First-principles data

When double perovskite HoBa2SbO6 is calculated with DFT (r2SCAN), the mean Bader effective charge Q_B of Ba is 1.58 e, the mean Bader effective charge Q_B of Ho is 2.18 e, the mean Bader effective charge Q_B of Sb is 3.05 e and the mean Bader effective charge Q_B of O is -1.40 e.
We ran r2SCAN+rVV10 on LaPTe (Pnma) and found that its lanthanum 5d occupation number per atom is 2.0, its occupied La 5d band center relative to the valence band maximum is -2.75 eV, its lanthanum 4f occupation number per atom is 0.2, its occupied La 4f band center relative to the valence band maximum is -1.33 eV, its phosphorus 3p occupation number per atom is 3.5 and its occupied P 3p band center relative to the valence band maximum is -3.37 eV.
When Cs3Pr2ErTe6 (C2/m) is calculated with r2SCAN+rVV10, the electron effective mass m_e* along the b direction is 0.42 m_e, the electron effective mass along a is 0.43 m_e and the electron effective mass perpendicular to the ab plane is 0.64 m_e.
We ran DFT (r2SCAN) on Cu3PtTi2 (Fddd, #70) and found that its L* is 77, its colour parameter a* is 0.00, its color parameter b* is 3 and its CIELAB chroma C* is 4.
We ran DFT (r2SCAN) on Au2Pd3Mg (Cmmm, #65) and found that its E_f is -0.41 eV per atom.
We ran r2SCAN + spin-orbit coupling on Cs4HClF2 (P2/m, #10) and found that its spin-splitting energy ΔE (VB) is 0.00 meV, its VB spin-splitting coefficient α is 0.00 eV Å, its conduction-band spin splitting is 0.00 meV and its CB spin-splitting coefficient α is 0.00 eV Å.
We ran r2SCAN+rVV10 on Bi3Al2Cs3 (P2_1/m, #11) and found that its electron effective mass m_e* along the b direction is 0.43 m_e, its m_e* (6° from [001]) is 0.53 m_e and its electron effective mass at 6° from the normal to the bc plane is 2.3 m_e.
We ran DFT (r2SCAN) on GaCuPdTi (F-43m, #216) and found that its closest Pd–Ga contact distance is 2.64 Å, its closest Ti–Cu contact distance is 2.64 Å and its closest Ti–Pd contact distance is 2.64 Å.